With PBE, we obtain for W<sub>3</sub>Au (space group Fm-3m, No. 225) (remark: doubtful: the cell and its end members may not have kept one structure) a ΔE<sub>mix</sub> vs. Im-3m W and Im-3m Au of 549.9 meV/atom.